1. MgCoF6 (space group P-31c): hybrid DFT (HSE06) largest sphere-integrated Co moment magnitude 0.91 μ_B
2. TaMo5 intermetallic (space group Cmmm): DFT (r2SCAN) ε″ (interband, 0.5 eV) 53, ε″ (interband, 0.75 eV) 27, ε″ (interband, 1 eV) 29, ε″ (interband, 1.25 eV) 33, ε″ (interband, 1.5 eV) 33, ε″ (interband, 2 eV) 28
3. YInS3 (yttrium indium sulfide) (space group R-3): r2SCAN shifted to the HSE06 gap absorption threshold for vertical transitions at α = 1 μm⁻¹ 2.95 eV, calculated absorption edge offset above E_g 0.15 eV, absorption threshold for vertical transitions at α = 10 μm⁻¹ 3.36 eV, α at 589 nm (direct transitions only) 0.00 per μm, ideal PCE at 0.5 μm absorber thickness (direct transitions only) 4.7 %
4. Y3Rh2IrZn3 intermetallic (space group P-62m): DFT (r2SCAN) σ_abs/V for a small spherical nanoparticle in water at λ = 400–700 nm 15 μm²/μm³, σ_abs/V for a small spherical nanoparticle in water at λ = 700–1350 nm 4.4 μm²/μm³
5. FrAcO2 (francium actinium oxide) (space group P63/mmc): r2SCAN with spin–orbit coupling spin-splitting energy ΔE (VB) 0.00 meV, linear spin-splitting coefficient for holes 0.00 eV Å, magnitude of the conduction-band spin splitting 0.00 meV, conduction-band spin-splitting coefficient α 0.00 eV Å
6. Rh4Pt3Zn intermetallic (space group C2/m): DFT (r2SCAN) optical reflectivity R at 450 nm 70 %, optical reflectivity R at 550 nm 74 %, optical reflectivity R at 633 nm 78 %, optical reflectivity R at 650 nm 79 %
7. Sc3ZnGa3 intermetallic (space group C2/m): DFT (r2SCAN) net spin moment 0.1 Bohr magnetons per atom
8. YScP2 (yttrium scandium phosphide) (space group P4/mmm): DFT (r2SCAN) width of the photon-energy range with hyperbolic dispersion 0.00 eV, mean ε2 over 800–2500 nm (interband only, no Drude term) 7.6
9. B2 AuCd: DFT (r2SCAN) shear modulus μ 14.7 GPa, Young's modulus 42.2 GPa, Poisson ratio (ν) 0.43, calculated density 13.6 g/cc, B 107 GPa, universal elastic anisotropy (A_U) 46; vs observed: AuCd (trigonal, P31m): density 14.02 g/cm³ (298 K, X-ray density, X-ray diffraction)
10. YScB12 (space group P4/mmm): DFT (r2SCAN) calculated band gap E_g 0.0 eV
11. NiAu7 intermetallic (space group Fm-3m): DFT (r2SCAN) formation energy per atom 0.1 eV per atom
12. La4RhSi (space group C2/c): DFT (r2SCAN) Si 3p PDOS per atom integrated over occupied states 2.9, band center ε_3p − E_F of occupied Si states -1.86 eV